Calculated properties

Task: estimate the r2SCAN+rVV10 result for a single Ti adatom on Ta(100).
Answer: d_min(adatom–Ta) at the lowest-energy adsorption site 2.76 Å, h_ad at the global-minimum site (zero at the clean surface's outermost atom) 1.65 Å, QTAIM (Bader) charge at the minimum-energy site 0.34 e and absolute Hirshfeld spin moment of the adatom at its most stable site 1.65 μ_B